First-principles data

HfO2(001) (monoclinic, clean surface), surface Hf atom (bonded to 6 O, and to Cl of the adsorbate; 1.1 Å below the adsorbate-free surface's top heavy atom) beside reacted SiMe3Cl (split into C3H9Si (on O) and Cl (on Hf)), θ = 0.95 nm⁻² by r²SCAN on r²SCAN+rVV10 geometries (remark: the surface is metastable, as it has a lower form; other products may be lower) → Bader charge of Hf (ground state) 2.60 e, Bader charge of Hf (with the core hole, counting its charge) 2.72 e